[r2SCAN+U] KTl2CeBr6 [P21/c]: saturation magnetisation μ_0M_s = 0.031 T
[r2SCAN+U] Bi₂Cu(SeO₃)₄ [P2₁/c, no. 14]: saturation magnetisation μ_0M_s = 0.040 T
[DFT (r2SCAN)] Cs₄(O₂)₆Cl [Im3̄, no. 204]: saturation magnetisation μ_0M_s = 0.091 T
[DFT (r2SCAN)] Ce3AmO8 [R-3m]: saturation magnetisation μ_0M_s = 0.37 T, spin polarisation P(E_F) = 100 %
[r2SCAN+rVV10] Ba2AmS6 [P42/nmc]: saturation magnetisation μ_0M_s = 0.25 T
[r2SCAN+U+rVV10] ordered Rb₀.₅K₀.₅VCl₄ [R3̄, no. 148]: saturation magnetisation μ_0M_s = 0.13 T
[DFT (r2SCAN)] RhPd₈Zn₂ [C2/m, no. 12]: saturation magnetisation μ_0M_s = 0.12 T, spin polarisation P(E_F) = -8 %
[r2SCAN+U+rVV10] MnSn₅Cl₁₂ [C2/m, no. 12]: saturation magnetisation μ_0M_s = 0.11 T
[r2SCAN+U+rVV10] Rb2CoI5 [I4mm]: saturation magnetisation μ_0M_s = 0.070 T, spin polarisation P(E_F) = 99 %
[r2SCAN+rVV10] C14H14F2N2NiO10S2 [P-1]: saturation magnetisation μ_0M_s = 0.054 T
[DFT (r2SCAN)] Rb6NpO6 [R-3]: saturation magnetisation μ_0M_s = 0.042 T
[r2SCAN+U] ZnNi₇Fe₁₆O₃₂ [P1, no. 1]: saturation magnetisation μ_0M_s = 0.48 T
[DFT (r2SCAN)] MgFe₃B₂ [P6₄22, no. 181]: saturation magnetisation μ_0M_s = 1.11 T, spin polarisation P(E_F) = -47 %
[DFT (r2SCAN)] Sr2CaPtO6 [P21/c]: saturation magnetisation μ_0M_s = 0.17 T, spin polarisation P(E_F) = -100 %
[DFT (r2SCAN)] Nb₆InSb [Pm3̄, no. 200]: saturation magnetisation μ_0M_s = 0.047 T, spin polarisation P(E_F) = -4 %
[DFT (r2SCAN)] Hf₂CrNi₉ [P4/mmm, no. 123]: saturation magnetisation μ_0M_s = 0.20 T, spin polarisation P(E_F) = 91 %